| Crystal | System | Functional | Remark | Impurity segregation energy with respect to the substitutional position in bulk W (negative = attractive) [eV] |
|---|---|---|---|---|
| Cl impurity at the bcc-W Σ11(113)[11̄0] STGB | most compressed W substitutional site, solute coverage 1/1.00 nm⁻² | r²SCAN | this method missed its lab check; the solute relaxes over 1 Å off that site | -2.75 |
| Cl at the coincidence boundary between W (001) and TiN (001) | solute at the most stable interstitial site, one per 0.80 nm², 8:9 coincidence cell, 45° rotation, TiN strained by -0.2% and -0.2% | r²SCAN | not checked against measurements; an idealized interface, with no sites tried inside the TiN | -4.16 |